Calculated properties

* ordered W0.5Mo0.5 [Cmme, no. 67], (010) face, d_slab = 4.4 Å: PET-OMAD-S (machine-learned potential) surface energy per unit area 3.1 J/m^2
* Ti3Ta2NbC6 [C2/m, no. 12]: r2SCAN calculated energy band gap 0.0 eV